DFT results

Calculations on PdAu [P2/m] with DFT (r2SCAN) yield a heat of formation of -0.1 eV atom⁻¹. With DFT (r2SCAN), we obtain for Pt2Ge5 [C2/c, monoclinic] a heat of formation of -0.2 eV atom⁻¹. With r²SCAN+U, we obtain for VRhMnO6 [P-31c, trigonal] a heat of formation of -1.7 eV atom⁻¹. Calculations on NpIn2PbCl8 [P2/m, monoclinic] with r²SCAN+U yield a heat of formation of -1.5 eV atom⁻¹. With r²SCAN+U, we obtain for CuFe3(PO4)4 [Pm] a heat of formation of -2.1 eV atom⁻¹. With DFT (r2SCAN), we obtain for SnMgSc [P4/nmm, tetragonal] a heat of formation of -0.5 eV atom⁻¹. With r²SCAN+rVV10, we obtain for MgLiKBr4 [P21/m, monoclinic] a heat of formation of -1.7 eV atom⁻¹. Calculations on CuRh2Sb [Fm-3m, cubic] with DFT (r2SCAN) yield a heat of formation of -0.3 eV atom⁻¹. Calculations on IrYLaGe2 [C2/m, monoclinic] with DFT (r2SCAN) yield a heat of formation of -1.0 eV atom⁻¹. Calculations on ZrPdAu2 [Pmmn] with DFT (r2SCAN) yield a heat of formation of -0.7 eV atom⁻¹. Calculations on Na3AuGe4 [Pmmn] with DFT (r2SCAN) yield a heat of formation of -0.2 eV atom⁻¹. With r²SCAN+rVV10, we obtain for SbO2H5F6 [P-1, triclinic] a heat of formation of -1.8 eV atom⁻¹.